DFT results

DD-PBE0 on HSE06 geometries run on 4H-SiC in P63mc, As on Si's site next to Ti on Si's site, 4H polytype, charge 0, spin 1/2, on the hexagonal site of Si and the quasi-cubic site of Si, about Cs symmetry, nucleus: Si with 4 C at 1.85 to 1.91 Å, 2.96 Å from the atom with the most spin, mean of 2 alike finished: spin density integrated over the atom's Voronoi cell = 0.008 electrons
DD-PBE0 on HSE06 geometries run on HfO2 in Pca21, W on Hf's site, charge -3, spin 1/2, about C1 symmetry, nucleus: Hf with 7 O at 2.05 to 2.25 Å, 3.62 Å from the atom with the most spin (remark: the electron may be partly the host's own) finished: spin density integrated over the atom's Voronoi cell = 0.007 electrons
DD-PBE0 on HSE06 geometries run on Si (elemental silicon), substitutional Au complexed with substitutional Ge, charge 0, spin 3/2, about C3v symmetry, nucleus: Si with 4 Si at 2.34 to 2.36 Å, 3.87 Å from the atom with the most spin, mean of 6 alike (remark: the ground state is unsure) finished: spin density integrated over the atom's Voronoi cell = 0.040 electrons
HSE06 run on monoclinic zirconium oxide, Si substitutional on Zr complexed with an Y substitutional on Zr, charge 0, spin 1/2, about C1 symmetry, nucleus: Zr with 7 O at 2.05 to 2.22 Å, 2.19 Å from the atom with the most spin (remark: a lower, rearranged state exists) finished: spin density integrated over the atom's Voronoi cell = -0.016 electrons, Ns↑ − Ns↓ in the atom's PAW sphere = -0.003 electrons, l = 1 component of the spin population in the atom's PAW sphere = -0.001 electrons, Nd↑ − Nd↓ in the atom's PAW sphere = -0.012 electrons
r2SCAN on HSE06 geometries run on α-aluminium oxide in R-3c, Y substitutional on Al complexed with a Zr substitutional on Al, charge 0, spin 1/2, about C3 symmetry, nucleus: Y with 6 O at 2.08 to 2.28 Å, part of the defect, 2.86 Å from the atom with the most spin finished: spin density integrated over the atom's Voronoi cell = 0.117 electrons
HSE06 run on A-lanthanum(III) oxide, Hf substitutional on La complexed with a Hf substitutional on La, charge +1, spin 1/2, about C1 symmetry, nucleus: La with 7 O at 2.38 to 2.73 Å, 3.99 Å from the atom with the most spin (remark: this charge is never the stable one) finished: spin density integrated over the atom's Voronoi cell = 0.006 electrons, Nd↑ − Nd↓ in the atom's PAW sphere = 0.003 electrons, atomic f spin population ρf (PAW sphere) = 0.001 electrons
r2SCAN on HSE06 geometries run on HfZrO4 (hafnium zirconate) in Pc, Y substitutional on Zr, polar orthorhombic phase, Hf and Zr in alternate (001) planes, charge +1, spin 1, about C1 symmetry, nucleus: Hf with 7 O at 2.05 to 2.22 Å, 3.69 Å from the atom with the most spin (remark: a lower, rearranged state exists) finished: spin density integrated over the atom's Voronoi cell = -0.017 electrons
PBEsol on HSE06 geometries run on GaP (gallium monophosphide), O substitutional on P complexed with a H interstitial, charge +1, spin 1/2, about Cs symmetry, nucleus: P with 4 Ga at 2.34 to 2.36 Å, 2.34 Å from the atom with the most spin (remark: this charge is never the stable one) finished: spin density integrated over the atom's Voronoi cell = 0.042 electrons